* TiSi2O6 (amorphous), one N2 molecule, at rest in the lowest-energy site of one cell, centered 3.01 Å from the nearest atom of the pristine glass, shortest contact N–O 2.95 Å: r2SCAN+rVV10 (remark: a learned potential made the glass) harmonic wavenumber of the guest with the glass held still (highest mode) 2490 cm-1, harmonic wavenumber of the guest with the glass held still (2nd highest mode) 130 cm-1, harmonic wavenumber of the guest with the glass held still (3rd highest mode) 110 cm-1, harmonic wavenumber of the guest with the glass held still (4th highest mode) 100 cm-1, harmonic wavenumber of the guest with the glass held still (5th highest mode) 70 cm-1, harmonic wavenumber of the guest with the glass held still (6th highest mode) 40 cm-1
* amorphous SnO2, one He atom, at one cell's lowest site, centred 1.9 Å from the nearest atom of the undisturbed glass, closest contact He to O 2.27 Å, at rest: r2SCAN+rVV10 (remark: a learned potential made the glass) harmonic wavenumber of the guest with the glass held still (highest mode) 490 cm-1, harmonic wavenumber of the guest with the glass held still (2nd highest mode) 300 cm-1, harmonic wavenumber of the guest with the glass held still (3rd highest mode) 160 cm-1